DFT results

trigonal InPSr (P3m1), same cell size and shape as SrInAs by PBEsol → min. optical phonon freq. at Γ (imag. as negative) 99.05 cm⁻¹